Calculated properties

formula & symmetry & system & method & remark & highest zone-center phonon frequency [cm⁻¹] \\
\hline
Mg$_{3}$V$_{2}$O$_{8}$ & Cmce & under biaxial strain of +1.5% in the (100) plane & GGA-PBEsol & without LO-TO splitting & 905 \\